Formula  Symmetry  Functional  Result
orthorhombic BaAuScSe2S  Cmcm  DFT (r2SCAN)  Vzz(Au) -4.14 ×10²¹ V/m²; quadrupole asymmetry parameter for gold 0.41
tetragonal FeRhIr2 intermetallic  P4/mmm  DFT (r2SCAN)  Vzz(Ir) 4.95 ×10²¹ V/m²; quadrupole asymmetry parameter for iridium 0.00
orthorhombic V12IrAl3 intermetallic  Pmmm  DFT (r2SCAN)  Vzz(Ir) -1.96 ×10²¹ V/m²; quadrupole asymmetry parameter for iridium 0.25; Ir quadrupolar coupling magnitude 38.7 MHz; position of the highest-frequency peak in the iridium NQR spectrum 19.5 MHz
rhombohedral SrRh2IrGa4 intermetallic  R-3m  DFT (r2SCAN)  Vzz(Ir) -3.91 ×10²¹ V/m²; quadrupole asymmetry parameter for iridium 0.00; Ir quadrupolar coupling magnitude 77.2 MHz; position of the highest-frequency peak in the iridium NQR spectrum 38.6 MHz
orthorhombic Sc2Pd6Pt intermetallic  Fmmm  DFT (r2SCAN)  Vzz(Pt) -22.6 ×10²¹ V/m²; quadrupole asymmetry parameter for platinum 0.22
tetragonal NiPd2Pt2 intermetallic  I4/mmm  DFT (r2SCAN)  Vzz(Pt) 2.36 ×10²¹ V/m²; quadrupole asymmetry parameter for platinum 0.00
orthorhombic Fe14IrGa intermetallic  Cmmm  DFT (r2SCAN)  Vzz(Ir) 15.1 ×10²¹ V/m²; quadrupole asymmetry parameter for iridium 0.25; Ir quadrupolar coupling magnitude 297 MHz; position of the highest-frequency peak in the iridium NQR spectrum 150 MHz
orthorhombic TbPtAl intermetallic  Pnma  DFT (r2SCAN)  Vzz(Pt) 33.6 ×10²¹ V/m²; quadrupole asymmetry parameter for platinum 0.45